DFT results

We ran rev-vdW-DF2 on interstitial Hf inside the layer in free-standing monolayer 1T-HfS2 (remark: a carrier spreads over the cell; the same atoms are lower as another defect; such values missed their lab check) and found that its (+1/0) CTL above the VBM is 1.02 eV, its (+1/0) CTL below the CBM is 0.20 eV and its ε(+1/0) vs. vacuum is -5.50 eV.
We ran r2SCAN on O_i defect in amorphous In-Ga-Zn oxide, cation ratio In:Ga:Zn = 1:2:1 (mean over sites) (remark: a learned potential made the glass; not checked against measurements, and a related check on crystals missed) and found that its (0/−2) CTL above the VBM is 0.63 eV.
We ran DD-r2SCAN on Mg on Si's site in diamond cubic Si (Fd-3m) (in its lowest form at each charge) and found that its (−1/−2) CTL above the VBM is 0.77 eV, its d(E_T − E_V)/dp, -1/-2 level is -3 meV/GPa and its linear pressure coefficient of E_CBM − ε(-1/-2) is -14 meV/GPa.
When Pd at the Si position in alpha-quartz SiO2 (net spin 1 μB at charge +1 and 2 μB at charge 0) is calculated with DD-r2SCAN (remark: the spin is unsure; a lower state was found), the (+1/0) CTL above the VBM is 2.12 eV and the (+1/0) CTL below the CBM is 8.46 eV.